Computed values

r²SCAN predicts that LiSr4GdAg6(AsO4)6 (P-1, triclinic) has a shear modulus of 23 GPa and a Young's modulus of 62 GPa.
r²SCAN gives LiZn7Mo8O32 (C2) (remark: the magnetic order is undecided) a largest atomic moment of 0.06 μB, a magnetisation of 0.02 T, a size of the spin polarisation at Fermi level of 53 % and a lead of parallel spins over the best other order of 1 meV per magnetic atom.
r²SCAN predicts that Zn4Se3S (R3m) has a shear modulus of 31 GPa and a Young's modulus of 81 GPa.
PBEsol predicts that Ba2Sc8ZrPd8Sb9S2 (I-4m2, tetragonal) has a shear modulus of 40 GPa and a Young's modulus of 104 GPa.
r²SCAN+U+rVV10 predicts that the (100) surface plane of CuGa3O5 (P21/m, monoclinic) has a surface energy of 0.84 J/m2.
r²SCAN gives Sr2Bi2O2S3 (C2/m, monoclinic) a volume of 22.9 Å³/atom.
r²SCAN+rVV10 gives Cd31CmPTe23S8 (Cm) a bulk modulus of 45 GPa.
r²SCAN gives the (210) surface of YRhO3 (Pnma) a surface energy of 2.00 J/m2.
r²SCAN predicts that LiTa3Os4 (P4/mmm) has a shear modulus of 143 GPa and a Young's modulus of 365 GPa.
r²SCAN gives Ba32Y15CuO48F16 (Cm, monoclinic) a magnetic moment of 0.00 μB/atom.
HSE06 predicts that SbAsPCl13 (Cmc21, orthorhombic) has a computed least direct gap of 3.17 eV.
r²SCAN gives MgSc7In23TcS48 (R3, rhombohedral) a density of 4.38 g/cm³, an energy above competing phases of 55 meV/atom and a cohesive energy of 3.96 eV/atom.